Calculated properties

At the PET-OMat-S (machine-learned potential) level, a two-dimensional (2D) nanosheet of monoclinic Hf<sub>3</sub>Se<sub>4</sub>Te<sub>2</sub> (No. 12) (1-layer slab) (remark: doubtful: it includes the strain energy of another functional's geometry) shows a ΔH<sub>f</sub> of -1.17 eV/atom.
At the GGA-PBEsol level, orthorhombic PSeTi (No. 71) shows a ΔH<sub>f</sub> of -1.06 eV/atom.